Task: estimate the r2SCAN+D3(BJ) result for Bi₄TeSeS in R3m ((1+1) SL).
Answer: V/N 31.2 A^3/atom

Q: What does WC give for TaRhCoCd in I-4m2?
A: The V/N is 14.7 A^3/atom.